Simulation summary

Q: What does DFT (PBE) give for Zn5Se2Te3 (space group R3m)?
A: The bulk modulus B_0 is 48 GPa.

Q: What does DFT (PBE) give for TaNbO5 (space group Amm2)?
A: The ΔE_f is -2.74 eV atom⁻¹.

Q: What does DFT (PBE) give for a (001) slab of HfTiO4 (space group P2_1) (10.2 Å thick film)?
A: The electron affinity χ is 1.14 eV.

Task: estimate the LAK result for Bi substituting for Li in LiPt2 (space group Fd-3m) (25% Bi).
Answer: density of states N(E) averaged over approximately E_F ± 0.4 eV 0.448 states/eV per atom

Q: What does DFT (PBEsol) give for Cd on the In site in Zr2InC MAX phase (1 of 8 replaced)?
A: The density of states N(E) averaged over approximately E_F ± 0.4 eV is 0.401 states/eV per atom.

Q: What does HSE06 hybrid DFT give for a (11-20) slab of Be3ZnS2Te2 (space group R3m) (5.8 Å thick film)?
A: The calculated bandgap is 2.40 eV.

Task: estimate the DFT (PBE) result for a neutral Al vacancy (site 4 of 6) in Al3PAs2 (space group Cm) (36-atom supercell).
Answer: average outward displacement of the defect's nearest neighbors -0.104 angstrom and greatest distance moved by any host atom 0.208 angstrom

Q: What does DFT (PBEsol) give for HfZrTiGeO8 (space group I-4) (remark: doubtful: the cell and its end members may not have kept one structure)?
A: The enthalpy of mixing ΔH_mix from the I-4 end members HfZrTi2O8 and HfZrGe2O8 is -9.115 meV/atom.

Q: What does r2SCAN meta-GGA give for Sb on the Ge site in GeSi5N8 (space group R-3m) (1 of 4 replaced)?
A: The calculated largest spacing between adjacent energy levels near the Fermi level is 2.648 eV and the calculated energy of the lowest unoccupied state relative to the highest occupied state is 0.000 eV.

Task: estimate the DFT (PBEsol) result for a (001) slab of B20 NiSi (space group P2_13) (4.5 Å thick film).
Answer: mean nearest-neighbour distance 2.272 angstrom, z_max − z_min of the slab's atomic positions 2.826 angstrom and separation of the closest pair of atoms 2.254 angstrom

Q: What does DFT (PBEsol) give for a (001) slab of Ni2Cu3 (space group C2/m) (11.8 Å thick film)?
A: The density of states N(E) averaged over approximately E_F ± 0.2 eV is 1.097 states/eV per atom.

Task: estimate the r2SCAN meta-GGA result for CsAlS2 (space group Fd-3m).
Answer: calculated bandgap 2.35 eV

Task: estimate the DFT (PBEsol) result for a (001) slab of orthorhombic PbF2 (11.5 Å thick film) (remark: doubtful: it includes the strain energy of another functional's geometry).
Answer: E_surf 0.35 J m⁻²

Task: estimate the DFT (PBEsol) result for neutral vanadium on the Al site in AlVSe4 (space group I-4) (biaxially strained by +1.2% in the (001) plane, cell of 30 atoms).
Answer: calculated largest spacing between adjacent energy levels near the Fermi level 0.264 eV and calculated energy of the lowest unoccupied state relative to the highest occupied state 0.000 eV

Q: What does DFT (PBEsol) give for a (110) slab of MgZnO2 (space group P4/mmm) (10.6 Å thick film)?
A: The electron affinity χ is 3.26 eV.

Q: What does MACE-MPA-0 (machine-learned potential) give for Si3C2Ge (space group P21)?
A: The VRH shear modulus G is 65.27 GPa, the isotropic Young's modulus in the Voigt–Reuss–Hill (VRH) scheme is 169.9 GPa, the Poisson's ratio ν_H in the Hill approximation is 0.302, the Vickers hardness (empirical model) is 9.856 GPa, the isotropic aggregate V_P is 7.839 km s⁻¹ and the S-wave velocity of the polycrystalline material is 4.178 km s⁻¹.